Calculated properties

## H2O* + I* → HI* + OH* step on the (001) facet of the η2 phase of CuAl with Al/Cu termination, Miller indices referred to axes b < c < a
harmonic transition-state theory on optB88-vdW//rev-vdW-DF2 results
remark: the same calculation in rev-vdW-DF2 missed its lab check on barriers
lg(k_rev/s⁻¹) at 300 °C, site-normalised, unit coverages: 11.8

## reaction Ta(cyclo[CCHCHCHCH])(CO)4* → Ta(CO)4* + cyclo[CCHCHCHCH]* on N-terminated ε-TaN(10-11)
harmonic transition-state theory on rev-vdW-DF2 results
remark: this method missed its lab check on barriers
lg(k_rev/s⁻¹) at 300 °C, site-normalised, unit coverages: -2.8

## SiH3CH3* → SiH2CH3* + H* on I-precovered, Si-terminated NbSi2(10-12) (5.2 I/nm²), slab area 1.53 × 10⁻¹⁴ cm² per cell
harmonic transition-state theory on rev-vdW-DF2 results
remark: this method missed its lab check on clean surfaces' barriers; the layer rearranges into a higher form than its reference, and a lower one may exist; the surface itself rearranges
lg(k_rev/s⁻¹) at 300 °C, site-normalised, unit coverages: 8.7

## Si2H6* dissociation to 2 SiH3* on Mo(110) pre-covered with 7.1 F atoms/nm², slab area 1.12 × 10⁻¹⁴ cm² per cell
harmonic transition-state theory on r2SCAN+rVV10//rev-vdW-DF2 results
remark: the same calculation in rev-vdW-DF2 missed its lab check on clean surfaces' barriers; the layer rearranges into a higher form than its reference, and a lower one may exist; an adsorbed state may be short-lived; no saddle, and the path may rise further
lg(k_rev/s⁻¹) at 300 °C, site-normalised, unit coverages: 9.0

## reaction AlH(CH3)2* → AlH(CH3)* + CH3* on the Al/Sc termination of Al3Sc(111) precovered by Cl at 8.6 per nm², slab area 1.16 × 10⁻¹⁴ cm² per cell
harmonic transition-state theory on r2SCAN+rVV10//rev-vdW-DF2 results
remark: the same calculation in rev-vdW-DF2 missed its lab check on clean surfaces' barriers; an adsorbed state may be short-lived
lg(k_rev/s⁻¹) at 300 °C, site-normalised, unit coverages: 2.3

## SiH2Cl2* → SiHCl2* + H* over RuSi(110) in the CsCl structure type, Ru/Si-terminated, carrying 16.5 Ru/nm², slab area 0.97 × 10⁻¹⁴ cm² per cell
harmonic transition-state theory on rev-vdW-DF2 results
remark: this method missed its lab check on clean surfaces' barriers; the surface itself rearranges; the program warned about an electronic state; an adsorbed state may be short-lived; no saddle was found on the path; further bonds break past the saddle
lg(k_rev/s⁻¹) at 300 °C, site-normalised, unit coverages: -6.0

## Ru(acac)* → Ru(CH3C(O)CHC(CH2)O)* + H* on Ru(10-11), acac: acetylacetonate
harmonic transition-state theory on RPBE//rev-vdW-DF2 results
lg(k_rev/s⁻¹) at 300 °C, site-normalised, unit coverages: 7.2

## reaction Cu(dmap)2* → Cu(dmap)* + dmap* on Al-terminated θ-CuAl2(001) precovered with 10.9 O per nm², 1.83 nm² cell, dmap: 1-dimethylamino-2-propoxide
harmonic transition-state theory on rev-vdW-DF2 results
remark: this method missed its lab check on clean surfaces' barriers; the surface itself rearranges; the layer rearranges into a lower form than its reference; the layer has a lower arrangement that the search missed; the layer rearranges into a higher form than its reference, and a lower one may exist
lg(k_rev/s⁻¹) at 300 °C, site-normalised, unit coverages: -12.4